Within r2SCAN+rVV10, the band of the O-H stretch of hydrogen-bonded OH bonded to Si (the 2nd highest in wavenumber of 3 such; one mode per cell) at the reacting site after the step O-H* + SiMe3(OMe) → O-SiMe2(OMe)* + CH4 on amorphous SiO2 with 4.1 OH/nm² (simulation cell of 1.5 nm²) (remark: one small patch, and a learned potential made the glass; the product may have lower forms) is found to have a bond length averaged over the stretching bonds of 0.982 Å, a Cartesian interatomic force constant along the bond of 39.6 eV/Å² and a H-bond length d(H···O) of 1.66 Å.